Computed values

compound; system; method; remark; nearest-neighbour S–Mo spacing (minimum) [Å]; Bader charge of the S solute [e]; grain boundary expansion relative to the clean boundary, measured along the boundary normal [Å]
sulfur as an impurity at the Σ = 11 (113) symmetrical tilt boundary about [1-10] in b.c.c. molybdenum; interstitial, 3.04 solute atoms per nm²; r²SCAN; the solute changed the boundary's structure; 2.37; -1.27; 0.32